C5H8NO3PS (P21/c) was studied in r2SCAN+rVV10, where its principal EFG component Vzz at the S site equals 17.5 ×10²¹ V/m², its S quadrupolar asymmetry parameter ηQ equals 0.13, its magnitude of e²qQ/h at the S site equals 29.4 MHz and its highest S NQR frequency equals 14.7 MHz.

calcium platinum arsenide (Ca3Pt4As4) (Pmmm, orthorhombic) was studied in r²SCAN, where its ρλ along the worst axis equals 35.4 ×10⁻¹⁶ Ω m².

lead rhenium fluoride (Pb2ReF8) (P-1, triclinic) was studied in r2SCAN+rVV10 shifted to the HSE06 gap, where its refractive index at 589 nm for light polarized at 13° to b equals 1.78, its refractive index at 589 nm in a direction 46° from the a axis equals 1.80 and its n (λ = 589 nm, E at 27° to c) equals 1.81.

Na5LiNi2C2O14P2 (Pm, monoclinic) was studied in HSE06, where its magnitude of the largest Ni magnetic moment within atomic spheres equals 1.72 μ_B.

Within r2SCAN+U+rVV10, lithium manganese iodide (Li2Mn3I8) (R-3m, rhombohedral) is found to have a θCW of 1.3 K.

CsBr2F11 (I4/mcm, tetragonal) was studied in r²SCAN, where its E above hull equals 15 meV per atom, its cohesive energy equals 2.25 eV per atom and its volumetric mass density equals 2.77 g/cc.

AmFr2B2O7 (C2/c, monoclinic) was studied in r²SCAN, where its Am 6d PDOS per atom integrated over occupied states equals 1.6, its occupied Am 6d band center relative to the valence band maximum equals -4.20 eV, its Am 5f PDOS per atom integrated over occupied states equals 5.8, its occupied Am 5f band center relative to the valence band maximum equals -2.01 eV, its B 2p PDOS per atom integrated over occupied states equals 1.1 and its occupied B 2p band center relative to the valence band maximum equals -4.50 eV.

Mn2Cu2Eu3Ba2O12 (I4/mmm, tetragonal) was studied in r2SCAN+U, where its saturation magnetisation μ_0M_s equals 0.018 T and its electron spin polarisation at εF equals 51 %.